First-principles data

Compound & Symmetry & Case & measured & Theory & Remark & Result \\
\hline
corundum-type In2O3(0001) surface & - & 7.4 Å thin film & In2O3 (Ia-3): electron affinity = 4.5 eV & PBE+rVV10L & - & electron affinity 5.14 eV \\
Ni3Al4(001) surface & C2/m & 6.2 Å thin film & - & r²SCAN & - & work function 4.67 eV \\
Al3PN2(110) surface & Cmc21 & 10.1 Å thin film & - & PBE+D3(BJ) & doubtful: it includes the strain energy of another functional's geometry & surface energy 1.64 J/m2 \\
full-Heusler TiCo2Sn(110) surface & - & 8.5 Å thin film & - & PBEsol & - & surface energy 1.81 J/m2 \\
Ni20B6Sn3 & Fm-3m & neutral Ni-site vacancy (V_{Ni}) (14-fold site), supercell of 29 atoms & - & r²SCAN & doubtful & net spin moment of the cell 0.008 μB \\
Al6As4SbP & C222 & - & - & LDA & - & bulk modulus 73 GPa \\
MgZnTe2(11-20) surface & P3m1 & 4.5 Å thin film & - & PET-OMAD-S+D3(BJ) (machine-learned potential) & - & surface energy 0.47 J/m2 \\
Si3GeO8 & P3m1 & - & - & LDA & - & formation energy -2.74 eV/atom \\
Li4ZnCdCl8 & F-43m & - & - & PBEsol & - & density 2.872 g/cm³; mean distance to the nearest neighbour 2.405 Å; lattice constant a 10.42 Å; mean distance from Zn to its 4 nearest neighbours 2.291 Å; mean distance from Cd to its 4 nearest neighbours 2.444 Å \\
La3Al & Pm-3m & Lu substituting for La, 1 in 24 & - & PBEsol & - & density of states within about 0.4 eV of the Fermi level 1.131 states/eV per atom \\
SiC(10-10) surface & P63/mmc & 12.4 Å thin film & SiC (phase not stated): mean surface energy = 2.8 J/m² (ceramic) & PBE+D3 & doubtful: it includes the strain energy of another functional's geometry & surface energy 3.49 J/m2 \\
Ni3Fe & I4/mmm & neutral Ni-site vacancy (V_{Ni}) (site 2 of 2), supercell of 32 atoms & - & vdW-DF-cx & - & density of states within about 0.4 eV of the Fermi level 1.041 states/eV per atom; spin polarisation near the Fermi level -53.13 %; largest spin moment on one atom 2.793 μB \\